Computed values

monoclinic ClCrO3Rb (001) (P21/c), terminated by O over RbCrCl by r²SCAN → surface relaxation Δz of the outer O atoms (relative to the slab center, outward positive) -0.15 angstrom
PdGeSe4 (P2/m), (001) surface, ending in 2 Se over PdGe by r²SCAN+rVV10 → surface relaxation Δz of the outer Se atoms (relative to the slab center, outward positive) 0.04 angstrom
monoclinic B2F10HPr (100) (P21/m), terminated by F (out of F3B) over F, B (out of FB), 2 F, F (out of FB), F2B (out of F3B) and Pr by r²SCAN → surface relaxation Δz of the outer F atoms (relative to the slab center, outward positive) -0.38 angstrom
monoclinic MgO6Sr2Te (31-1) (C2/m), terminated by O over O by r²SCAN → surface relaxation Δz of the outer O atoms (relative to the slab center, outward positive) -0.21 angstrom
lenaite (AgFeS2), (101) facet, terminated by a half layer of S over Fe by r²SCAN → surface relaxation Δz of the outer S atoms (relative to the slab center, outward positive) 0.20 angstrom
Y2Cu2O5 (Pna21), (100) surface, ending in half a plane of O over Cu, Y, half a plane of O and O by r²SCAN → surface relaxation Δz of the outer O atoms (relative to the slab center, outward positive) -0.14 angstrom
Y3Ir2PdSn3 (P-62m), (10-10) surface, ending in half a plane of YPdSn over Sn by r²SCAN → surface relaxation Δz of the outer Y atoms (relative to the slab center, outward positive) -0.31 angstrom, surface relaxation Δz of the outer Sn atoms (relative to the slab center, outward positive) 0.13 angstrom, surface relaxation Δz of the outer Pd atoms (relative to the slab center, outward positive) -0.22 angstrom
orthorhombic CuLa3O2S3 (013) (Pnma), terminated by O over CuO by r²SCAN → surface relaxation Δz of the outer O atoms (relative to the slab center, outward positive) -0.09 angstrom
monoclinic As4Ba3Cu2 (001) (C2/m), terminated by As over Ba by r²SCAN+rVV10 → surface relaxation Δz of the outer As atoms (relative to the slab center, outward positive) -0.01 angstrom
CaTiN2 (Pmmn), (010) surface, ending in CaTiN2 over CaTiN2 by r²SCAN → surface relaxation Δz of the outer Ca atoms (relative to the slab center, outward positive) -0.30 angstrom, surface relaxation Δz of the outer Ti atoms (relative to the slab center, outward positive) -0.07 angstrom
orthorhombic Ga3Rh (001) (Cmcm), terminated by Ga over RhGa by r²SCAN → surface relaxation Δz of the outer Ga atoms (relative to the slab center, outward positive) -0.19 angstrom
monoclinic O6Ti2Zr (010) (Cm), terminated by O6Ti2Zr over O6Ti2Zr by r²SCAN → surface relaxation Δz of the outer Ti atoms (relative to the slab center, outward positive) -0.08 angstrom, surface relaxation Δz of the outer Zr atoms (relative to the slab center, outward positive) -0.35 angstrom
Rb2O2 (Immm), (001) surface, ending in Rb over 2 O by r²SCAN → surface relaxation Δz of the outer Rb atoms (relative to the slab center, outward positive) -0.26 angstrom
Ba2Si (Pnma), (100) surface, ending in Ba over Ba and 2 Si by r²SCAN (remark: The ionisation energy lies outside the usual range, so it may be wrong) → surface relaxation Δz of the outer Ba atoms (relative to the slab center, outward positive) -0.40 angstrom
tetragonal CuInSe2 (100) (P-4m2), terminated by a half layer of InSe over CuSe by r²SCAN+rVV10 → surface relaxation Δz of the outer In atoms (relative to the slab center, outward positive) -0.97 angstrom, surface relaxation Δz of the outer Se atoms (relative to the slab center, outward positive) 0.43 angstrom
EuRu2Si2 (I4/mmm), (101) surface, ending in half a plane of Eu over Ru by r²SCAN → surface relaxation Δz of the outer Eu atoms (relative to the slab center, outward positive) -0.18 angstrom
cubic V (211) (Im-3m), terminated by V over V by r²SCAN → surface relaxation Δz of the outer V atoms (relative to the slab center, outward positive) -0.20 angstrom
cubic NiTi2 (100) (Fd-3m), terminated by a half layer of Ti over 2 Ni by r²SCAN → surface relaxation Δz of the outer Ti atoms (relative to the slab center, outward positive) -0.08 angstrom
orthorhombic Ga2La3Sn3 (111) (Cmcm), terminated by La over La and Ga by r²SCAN → surface relaxation Δz of the outer La atoms (relative to the slab center, outward positive) -0.24 angstrom
Ta2Mo2C3 (C2/m), (31-1) surface, ending in Mo over Ta2C3 by r²SCAN → surface relaxation Δz of the outer Mo atoms (relative to the slab center, outward positive) -0.27 angstrom
orthorhombic Ca2Se4Si (100) (Pnma), terminated by Ca over 2 Se by r²SCAN+rVV10 → surface relaxation Δz of the outer Ca atoms (relative to the slab center, outward positive) -1.44 angstrom
cubic Co2FeSi (110) (Fm-3m), terminated by Co2FeSi over Co2FeSi by r²SCAN → surface relaxation Δz of the outer Co atoms (relative to the slab center, outward positive) -0.09 angstrom, surface relaxation Δz of the outer Fe atoms (relative to the slab center, outward positive) 0.01 angstrom, surface relaxation Δz of the outer Si atoms (relative to the slab center, outward positive) 0.00 angstrom
cubic Cu5Lu (110) (F-43m), terminated by a half layer of Cu over LuCu3 by r²SCAN → surface relaxation Δz of the outer Cu atoms (relative to the slab center, outward positive) -0.10 angstrom
Ag6SbF12 (R-3), (11-20) surface, ending in AgF over AgF and 2 F by r²SCAN → surface relaxation Δz of the outer F atoms (relative to the slab center, outward positive) -0.22 angstrom, surface relaxation Δz of the outer Ag atoms (relative to the slab center, outward positive) -1.14 angstrom
hexagonal AsCr (10-10) (P63/mmc), terminated by As over 2 Cr by r²SCAN → surface relaxation Δz of the outer As atoms (relative to the slab center, outward positive) -0.08 angstrom
monoclinic B4BaO12Sb2 (010) (C2/c), terminated by 2 O over Ba (out of BaB2), 2 B (out of BaB2), 2 O and 2 O by r²SCAN → surface relaxation Δz of the outer O atoms (relative to the slab center, outward positive) -0.03 angstrom
M-type GdO4Ta (11-1), terminated by O over Gd by r²SCAN → surface relaxation Δz of the outer O atoms (relative to the slab center, outward positive) 0.03 angstrom
trigonal K3NaO8S2 (0001) (P-3m1), terminated by a half layer of Na over K by r²SCAN → surface relaxation Δz of the outer Na atoms (relative to the slab center, outward positive) -0.29 angstrom
LaGaOSe2 (Pca21), (110) surface, ending in LaSe over Ga by r²SCAN → surface relaxation Δz of the outer Se atoms (relative to the slab center, outward positive) 0.46 angstrom, surface relaxation Δz of the outer La atoms (relative to the slab center, outward positive) -0.53 angstrom
rhombohedral BaF6Si (01-12) (R-3m), terminated by a half layer of F over 2 F and BaSi by r²SCAN → surface relaxation Δz of the outer F atoms (relative to the slab center, outward positive) -0.04 angstrom
orthorhombic Na2S2O6·2H2O (010) (Pnma), terminated by H over H (out of NaH), O, Na (out of NaH) and 2 O by r²SCAN → surface relaxation Δz of the outer H atoms (relative to the slab center, outward positive) -0.08 angstrom
tetragonal Eu5HSn3 (101) (I4/mcm), terminated by a half layer of Eu over a half layer of SnH, a half layer of Eu, Sn and Eu by r²SCAN → surface relaxation Δz of the outer Eu atoms (relative to the slab center, outward positive) -0.07 angstrom